MgCdSe2 in Pmn21; r2SCAN+SOC; magnitude of the valence-band spin splitting: 0.00 meV; conduction-electron spin splitting: 0.00 meV; CB spin-splitting coefficient α: 0.05 eV Å